DFT results

Crystal, System, Theory, Remark, Energy change on adsorption of the intact molecule (negative if bound) [eV]
amorphous HfO2 surface with an OH density of 6.7 nm⁻², "MoO2Cl2 adsorbed on a full inhibitor layer of trimethoxy(propyl)silane (bound by Si(nPr)(OMe)3 + H* → SiC5H13O2* + CH4O; 2.5 per nm²), less one molecule per cell,, 1.19 nm² cell", optB88-vdW//r2SCAN+rVV10, not checked against measurements; includes a rearrangement of the surface; one patch of a glass that a learned potential made, -1.56
bare Mo(110), "TaCl5 adsorbed on a full inhibitor layer of butanethiol (bound by BuSH → C4H9S* + ½ H2; 5.9 per nm²), less one molecule per cell,, 1.54 nm² cell", rev-vdW-DF2//r2SCAN+rVV10, "not checked against measurements; its electronic state is in doubt; the adsorbed precursor is ionized, so this holds only at about one per cell", -0.63
amorphous SiO2 surface with an OH density of 4.1 nm⁻², "RuO4 adsorbed on a full inhibitor layer of HCOOH (bound by HCOOH + OH* → CHO2* + H2O; 4.1 per nm²), 1.45 nm² cell", optB88-vdW//r2SCAN+rVV10, not checked against measurements; one patch of a glass that a learned potential made; the slab has a lower form, -0.75
"Si(100)-2×1:H, with a single H on every dimer atom", "methylsilane adsorbed, 1.18 nm² cell", rev-vdW-DF2//r2SCAN+rVV10, not checked against measurements, -0.25
"Pt (111), bare", "(dimethylamino)trimethylsilane adsorbed, 1.07 nm² cell", optB88-vdW//r2SCAN+rVV10, not checked against measurements; its electronic state is in doubt, -1.31
amorphous TiO2 surface with an OH density of 4.1 nm⁻², "MoCl5 adsorbed on a full inhibitor layer of 3-hexyne (bound by hexyne + H* → C6H11*; 2.7 per nm²), 1.46 nm² cell", optB88-vdW//r2SCAN+rVV10, not checked against measurements; one patch of a glass that a learned potential made, -1.00
bare W(110), "trichloro(cyclopentadienyl)hafnium adsorbed on a full inhibitor layer of butanethiol (bound by BuSH → C4H9* + S* + ½ H2; 2.7 per nm²), 1.48 nm² cell", optB88-vdW//r2SCAN+rVV10, not checked against measurements, -0.91
a-Si3N4 surface bearing 4.3 NH2 groups and 4.3 NH groups per nm², "WCl5 adsorbed on a full inhibitor layer of acetylacetone (enol) (bound by Hacac + NH2* → C5H7O2* + NH3; 3.4 per nm²), 1.16 nm² cell", HSE06-D3(BJ)//r2SCAN+rVV10, not checked against measurements; one patch of a glass that a learned potential made; the slab has a lower form, -1.66
amorphous InGaZnO4 with 6.9 OH per nm², "MoO2Cl2 adsorbed, 1.16 nm² cell", ωB97M-V//r2SCAN+rVV10, not checked against measurements; one patch of a glass that a learned potential made; the adsorbed molecule has a nearly broken bond; the slab has a lower form, -2.06
"Ru (0001), bare", "(diethylamino)trimethylsilane adsorbed, 1.01 nm² cell", r2SCAN+rVV10, -, -1.35
bare Cu(111), "tricarbonyl(trimethylenemethane)ruthenium adsorbed on a full inhibitor layer of benzotriazole (bound by benzotriazole → C6H4N3* + ½ H2; 4.7 per nm²), 1.48 nm² cell", r2SCAN+rVV10, not checked against measurements, -0.46
amorphous Al2O3 with 7.2 F per nm², "(dimethylamino)trimethylsilane adsorbed, 1.11 nm² cell", optB88-vdW//r2SCAN+rVV10, not checked against measurements; one patch of a glass that a learned potential made; the slab has a lower form, -2.03